DFT results

hybrid DFT (HSE06) gives Sr₂CdSb₂ (Cmc2₁) (+1% [001] uniaxial strain) a calculated Eg^dir of 1.265 eV, a strain-induced change in total energy of 0.273 meV/atom and an applied uniaxial stress (σ > 0 for tension) of 0.260 GPa.